Computed values

Task: estimate the PET-MAD-S 1.6 (machine-learned potential) result for In2Mg [C2/m] (remark: without LO-TO splitting).
Answer: highest Γ-point phonon frequency 197 cm⁻¹

Task: estimate the MACE-MPA-0 (machine-learned potential) result for TaNbMn [Imma] (remark: without LO-TO splitting).
Answer: highest Γ-point phonon frequency 327 cm⁻¹

Task: estimate the BEEF-vdW result for TiAg$_2$ [P6/mmm] (remark: without LO-TO splitting).
Answer: highest Γ-point phonon frequency 177 cm⁻¹

Q: What does r2SCAN give for LaCuAl2Ga [I4mm] (+1.5% biaxial strain in the (001) plane) (remark: without LO-TO splitting)?
A: The highest Γ-point phonon frequency is 286 cm⁻¹.

Q: What does r2SCAN give for ordered Ge$_{0.125}$Si$_{0.875}$ [Cm] (in the SnSi$_7$ lattice) (remark: without LO-TO splitting)?
A: The highest Γ-point phonon frequency is 478 cm⁻¹.

Task: estimate the HSE06 result for SnTaNbO$_6$ [Cm] ((001) biaxial strain, ε$_∥$ = +1%, ε$_⊥$ = 0) (remark: doubtful: a control may not isolate what it is meant to, or may not be quite as described; without LO-TO splitting).
Answer: highest Γ-point phonon frequency 896 cm⁻¹

Task: estimate the PET-OMAD-S (machine-learned potential) result for Ti$_2$S [P6$_3$/mmc] (in the Ti$_2$Se lattice) (remark: without LO-TO splitting).
Answer: highest Γ-point phonon frequency 311 cm⁻¹

Task: estimate the PBEsol result for ilmenite-type ZnSiO3 [R-3] (-2.25% uniaxial strain along [1-100], other dimensions held) (remark: without LO-TO splitting).
Answer: highest Γ-point phonon frequency 794 cm⁻¹

Q: What does SevenNet-l3i5 (machine-learned potential) give for Y$_4$C$_3$ [I$\bar{4}$3d] (remark: without LO-TO splitting)?
A: The highest Γ-point phonon frequency is 498 cm⁻¹.

Q: What does PBEsol give for Sc$_6$AlN$_7$ [Immm] (-0.8% isotropic strain within the (001) plane) (remark: without LO-TO splitting)?
A: The highest Γ-point phonon frequency is 694 cm⁻¹.

Q: What does MACE-MPA-0 (machine-learned potential) give for Sc4N2O3 [C2/m] (remark: without LO-TO splitting)?
A: The highest Γ-point phonon frequency is 704 cm⁻¹.

Q: What does HSE06 give for NaMnCl3 [R-3] (-1.5% biaxial strain in the (11-20) plane) (remark: without LO-TO splitting)?
A: The highest Γ-point phonon frequency is 242 cm⁻¹.